Simulation summary

We ran r²SCAN-D4//ωB97X-D3(BJ) on the polar dissociation of an isolated SiF₂ClI molecule to SiFClI⁺ and F⁻ by electron impact (remark: not checked against measurements) and found that its reaction threshold energy from thermochemistry at 0 K is 11.08 eV.

We ran HSE06 on r²SCAN geometries on the O atom (of those within 4 Å) whose 1s level changes most at an O vacancy holding one H (charge -1; with two electrons trapped on metals) in amorphous In-Ga oxide (In:Ga = 1:2) (remark: such values missed their lab check; a learned potential made the glass; some sites may ionize in a larger cell; most sites are probably less stable than at charge +1) and found that its ¹⁷O C_Q magnitude (mean of 5 sites) is 4.86 MHz, its minimum magnitude of the ¹⁷O quadrupolar coupling constant C_Q over 5 sites is 2.78 MHz, its upper end of the range of ¹⁷O C_Q magnitudes across 5 sites is 6.45 MHz and its 1σ variation over 5 sites in the unsigned ¹⁷O NMR quadrupolar coupling C_Q is 1.45 MHz.

We ran LC-ωPBE-D3(BJ)/SMD//B3LYP-D4 on the formation of P(O)(OH)₂(OSiH₂NH₂) and SiH₃(NH₂) from SiH₂(NH₂)(NHSiH₃) and H₃PO₄ in aqueous solution (undissociated molecules at 1 mol/L in pure water, no explicit solvent) (remark: checked against only a few measurements) and found that its Δ_rG(25 °C) is -44.6 kJ mol⁻¹.

We ran r²SCAN + transition-state theory with r²SCAN vibrations on CuAl (C2/m) (0.2 at.% excess Al, cell with β = 125°) (remark: this method missed its lab check on diffusion in compounds; leaves out a mechanism that could be faster; a lower path may exist) and found that its activation energy for net-transport (not tracer) diffusion of Cu along the b axis at 300 °C is 1.63 eV, its log₁₀ of the b-axis Cu diffusivity for net mass transport (not the tracer diffusivity) in cm²/s at 100 °C is -24.7, its log₁₀ of the b-axis Cu diffusivity for net mass transport (not the tracer diffusivity) in cm²/s at 300 °C is -17.0, its log₁₀ of the b-axis Cu diffusivity for net mass transport (not the tracer diffusivity) in cm²/s at 400 °C is -14.9, its pre-exponential factor of the net-transport (non-tracer) diffusion coefficient of Cu along the b axis is 0.002 cm²/s and its ΔV* for Cu diffusion ∥ b (net transport, not tracer) is 0.61 atomic volumes.

We ran transition-state theory on r²SCAN-D4//PBE0-D3(BJ) with Lindemann falloff on the gas-phase reaction AlHF2 → AlF + HF (remark: the same calculation in ωB97M-V missed its lab check on main-group rates) and found that its log10 k (s⁻¹) at 300 °C in 100 Pa N₂ is -15.2.

We ran r²SCAN+SOC + Boltzmann transport with a constant mean free path on alpha-MoB (r2SCAN structure) (remark: the same calculation in r2SCAN missed its lab check) and found that its weak-field ordinary Hall coefficient at 295 K with the magnetic field along the a axis is -1.44 ×10⁻¹⁰ m³/C, its weak-field ordinary Hall constant at 295 K for a c-axis field (positive if hole-like) is -0.754 ×10⁻¹⁰ m³/C and its direction-averaged ordinary low-field Hall coefficient R_H at 295 K (negative for electrons) is -1.21 ×10⁻¹⁰ m³/C.

When a Cl atom (in Cl3Hf; bonded to Hf; one of 2 alike) of the adsorbed product of the step HfCl4 → HfCl3* + Cl* on clean Ir(111) (coverage 0.98 per nm²) is calculated with r²SCAN ΔSCF on r²SCAN+rVV10 geometries (remark: not checked against measurements; the product may have lower forms), the Cl 2p3/2 binding energy shift relative to Cl bonded to Hf in gas-phase HfCl₄ (work function of the adsorbate-free surface added) is -2.42 eV, the Cl 2p3/2 CLS in the initial-state approximation, relative to Cl bonded to Hf in gas-phase HfCl₄, after addition of the adsorbate-free slab's work function is -0.42 eV and the final-state effect on the Cl 2p3/2 core-electron binding energy shift from Cl bonded to Hf in gaseous HfCl₄, with energy scales aligned by adding the adsorbate-free surface's work function is -2.00 eV.

When the O-loss channel forming CH₃CO⁻ in DEA to gaseous OAc (parent molecule: the neutral radical of the acetato ligand) is calculated with ωB97M-V//ωB97X-D3(BJ) (remark: not checked against measurements), the reaction threshold energy from thermochemistry at 0 K is 3.98 eV.

We ran GGA-PBEsol on W substituting for Al at the Σ3 (111)[1-10] symmetric tilt grain boundary in CsCl-type RhAl (one solute atom per 0.61 nm²) (remark: not checked against measurements; the fracture surfaces are metastable) and found that its change in Griffith work of interfacial separation per solute atom (Rice-Wang, negative if embrittling), solute at the energetically preferred site on either fracture surface is -1.36 eV.

We ran r²SCAN on layered hexagonal Al₀.₆₇Sc₀.₃₃N doped with 16.7 cat% B, held flat (clamped to the wurtzite phase's (0001) plane at +1% biaxial strain, one quasi-random Al24Sc16B8N48 cell) (remark: not checked against measurements) and found that its energy relative to the wurtzite film is 182.8 meV per formula unit.

When the gas-phase dissociative electron attachment e⁻ + NHiPr → iPr + NH⁻ (parent molecule: isopropylaminyl radical) is calculated with r²SCAN-D4//ωB97X-D3(BJ) (remark: not checked against measurements), the reaction threshold energy from thermochemistry at 0 K is 2.85 eV.

When a C atom (in C6H15O3Si; bonded to 3 H and C; one of 3 alike) of reacted Si(OEt)4 (split into C6H15O3Si (on W) and C2H5O (on W)) on clean W(110) (coverage 0.88 per nm²) is calculated with PBEsol ΔSCF on r²SCAN+rVV10 geometries (remark: not checked against measurements; other products may be lower), the core-level C 1s binding-energy shift (relative to C bonded to 3 H and C in gaseous Si(OEt)4, after adding the adsorbate-free surface's work function) is -0.65 eV.

When a lone K atom on a free-standing graphene membrane with a divacancy, 4 of its perimeter carbon atoms being replaced by N (where it lands, in a periodic sheet of 70 atoms) is calculated with r²SCAN+rVV10, the WF, atom side is 3.34 eV.

We ran a collision-limit estimate on r²SCAN-D4//PBE0-D3(BJ) on the gas-phase reaction Si(OH)(OMe)3 → Si(OMe)3 + OH (remark: not checked against measurements) and found that its log10(k∞,max/s⁻¹) at 200 °C is -42.3, its log10(k∞,max/s⁻¹) at 300 °C is -31.8 and its log10(k∞,max/s⁻¹) at 400 °C is -24.4.

We ran HSE on the (4̄01) twin grain boundary of β-Ga₂O₃ (remark: not checked against measurements) and found that its specific grain boundary energy is 0.974 J/m2.

We ran HSE06 ΔSCF on an O atom (bonded to 2 Hf at 2.05 to 2.13 Å and 1 Zr at 2.13 Å; 2.7 Å from the defect's centre; 5.6 Å into the orthorhombic Hf0.5Zr0.5O2 from the interface) at an O vacancy (charge 0; 3.0 Å into the orthorhombic Hf0.5Zr0.5O2 from the interface) in a stack of Hf₀.₅Zr₀.₅O₂ (orthorhombic, (100) orientation) on SiO₂ (amorphous) (remark: atoms' shifts narrowly missed their lab check; one small model of the interface; the alloy is an ordered stand-in) and found that its core-level O 1s binding-energy shift (relative to the mean line inside the orthorhombic Hf0.5Zr0.5O2 without the defect) is -0.10 eV.

We ran RPBE ΔSCF on r²SCAN+rVV10 geometries on a Cl atom (bonded to Ti of the surface) of reacted ClF3 (split into Cl (on Ti), 2 × F (on Ti) and HF (with H from the slab, with no bond to the surface)) on TiN(111) covered by 2/3 ML O + 1/3 ML OH, both on the N sites that continue the bulk lattice (coverage 1.08 per nm²) (remark: not checked against measurements; an idealized termination; other products may be lower) and found that its Cl 2p3/2 BE shift from Cl with 3 bonded F neighbors in ClF₃ vapor (WF of the adsorbate-free surface added) is -11.32 eV.

We ran PBEsol + a Boltzmann size-effect model on orthorhombic PdY (Cmcm) (averaged over orientations, single crystal with fully diffuse surfaces) (remark: not checked against measurements; its bulk resistivity comes from a calculation that missed its lab check) and found that its thin-film resistivity at 295 K and 5 nm thickness is 30.9 uOhm cm, its thin-film resistivity at 295 K and 10 nm thickness is 23.6 uOhm cm, its thin-film resistivity at 295 K and 20 nm thickness is 19.7 uOhm cm and its thin-film resistivity at 295 K and 50 nm thickness is 17.5 uOhm cm.

When the isolated neutral Se–Te diatomic system (lowest electronic state found, relative to the separate atoms) is calculated with scalar-relativistic r²SCAN (remark: not checked against measurements), the pair interaction energy at an interatomic distance of 2.2 Å is -3.191 eV.

We ran rev-vdW-DF2 on RuHCl₃ adsorbate on RuAl(100), Al-terminated (remark: this method missed its lab check) and found that its E_form (ref. Ru(s), HCl(g), H₂(g)) is -4.19 eV.

We ran LAK on r²SCAN geometries on the 24 Ga atoms in InGaZnO₄ (amorphous, low density, 5.53 g/cm³) (defect-free, quenched sample 5) (remark: such values missed their lab check; a learned potential made the glass) and found that its overall mean magnitude of the ⁷¹Ga NMR quadrupolar coupling C_Q is 17.3 MHz, its mean absolute ⁷¹Ga quadrupolar coupling constant C_Q over the 21 sites coordinated by 4 O atoms is 17.5 MHz and its mean absolute ⁷¹Ga quadrupolar coupling constant C_Q over the 3 sites coordinated by 5 O atoms is 16.1 MHz.

We ran r²SCAN on an O atom (bonded to 3 In and 1 Ga; 2.82 Å from the defect) at an O vacancy holding one H (charge +1; as H on metal; the missing O was bonded to 2 In and 2 Ga; nearest metals Ga at 1.8 Å, Ga at 2.0 Å, In at 2.3 Å, In at 2.4 Å and Ga at 3.4 Å) in amorphous indium gallium zinc oxide with an atomic ratio of In:Ga:Zn = 4:1:1 (remark: such values missed their lab check; a learned potential made the glass) and found that its ¹⁷O quadrupolar coupling constant C_Q is 1.91 MHz and its η (EFG) is 0.89.

When a pseudomorphic Pb overlayer on Zr(0001) is calculated with GGA-PBEsol (remark: the same calculation in r2SCAN+rVV10 missed its lab check on wetting), the per-atom energy of deposited monolayer 1 relative to the unstrained bulk metal (negative if the film wets the substrate) is -0.77 eV, the energy per atom to add ML 2, referenced to strain-free bulk metal is 0.25 eV, the γ(1 ML/substrate) − γ(bare substrate), with μ_metal = E_bulk is -1.41 J/m2 and the energy per atom for the first ML to go subsurface, under the outermost substrate layer is 0.69 eV.

When the reaction of [Sn(OH)₆]²⁻ with C₂H₂O₄ in water to give [Sn(C₂O₄)(OH)₄]²⁻ plus 2 H₂O (ligand, in any protonation state: oxalate) is calculated with ωB97M-V/SMD//B3LYP-D4 with 12 explicit outer waters plus a DLPNO-CCSD(T) correction found without them (remark: not checked against measurements, and ωB97M-V/SMD's mean absolute error on binding constants is 1.8 log units), the decadic logarithm of K_eq at 25 °C is 16.9.

We ran GGA-PBEsol on tetragonal P42/nmc HfO₂ with Dy substituting 12.5% of the cation sites and charge-compensating vacancies on 3.12% of the O sites (stress-free, one quasi-random Hf28Dy4O62 cell) (remark: not checked against measurements; the tetragonal cell is distorted, and is tetragonal only on average) and found that its smallest pseudocubic lattice constant is 5.102 Å, its middle pseudocubic lattice parameter is 5.105 Å and its pseudocubic long-axis length is 5.123 Å.

We ran r²SCAN on a substitutional C dopant complexed with a N interstitial defect in diamond cubic Si (Fd3̄m) (charge 0, C1 symmetry, local vibrational mode: the 4th highest of 5) and found that its ¹²C→¹³C isotope shift of the harmonic frequency for the defect's C atom is -18.6 1/cm and its Δω_harm (²⁸Si→³⁰Si, one Si at 1.98 Å from defect C) is -2.2 1/cm.

When a top Y atom (originally bonded to 8 F) carrying 1 TMEDA (TMEDA = tetramethylethylenediamine) on (010)-oriented YF₃ surface (1.66 nm² cell) is calculated with r²SCAN+rVV10, the Bader atomic charge of Y is 2.41 e, the Σq_Bader over the ligands is 0.12 e, the Δz(Y), outward positive is 0.19 Å, the minimum Y-surface bond length is 2.25 Å and the number of bonds still linking the Y atom to the surface is 8.

We ran transition-state theory on RPBE//r²SCAN+rVV10 on the reaction H(g) + H* → H2(g) (abstraction by a radical) at a surface C atom at a step's edge on stepped H-terminated 4H-SiC(0001) surface with bilayer-high steps (2.62 nm² cell) (remark: r2SCAN+rVV10 missed its lab check on barriers) and found that its log₁₀ of the rate of crossing the barrier from the gas, per free site, in s⁻¹, at p = 1 Torr and T = 1100 °C is 4.7, its log₁₀ of the rate of crossing the barrier from the gas, per free site, in s⁻¹, at p = 1 Torr and T = 1350 °C is 4.8 and its log₁₀ of the rate of crossing the barrier from the gas, per free site, in s⁻¹, at p = 1 Torr and T = 1600 °C is 4.9.

When P63mc ZnO containing 1.2×10²¹ cm⁻³ of I_O substitutional defects (2.78% of O sites) (periodic array of neutral dopants, at the undoped r2SCAN lattice, no spin-orbit coupling) is calculated with TASK on r²SCAN geometries (remark: not checked against measurements), the number of conduction electrons per impurity atom is 1.

When random substitution of tantalum by aluminum in cubic Ta (Im3̄m) (3.0 per 100 lattice sites) is calculated with GGA-PBEsol, the DOS at E_F is 1.2 states/(eV atom).

We ran transition-state theory on r²SCAN+rVV10 on the reaction MoO2Cl2 → MoO2Cl* + Cl* on bare tetragonal W2N(001), of the β-Mo2N type (1.46 nm² cell, gas at 10 Pa) (remark: this method missed its lab check on sticking probabilities; a lower path may exist; the product is barely a minimum; the slab has a lower form) and found that its log10(k_rev/s⁻¹) at 250 °C is 12.2.

We ran r²SCAN ΔSCF on an As dopant on a N site in wurtzite AlN (P6₃mc) (charge 0, atom: N with 4 Al at 1.91 to 1.92 Å, 4.9 Å from the defect) (remark: such values missed their lab check) and found that its binding-energy shift of the N 1s photoemission peak from its position in the defect-free material is 0.21 eV, its initial-state contribution to the N 1s core-level shift relative to the perfect crystal is 0.31 eV and its final-state term of the N 1s CLS (referenced to the defect-free bulk) is -0.10 eV.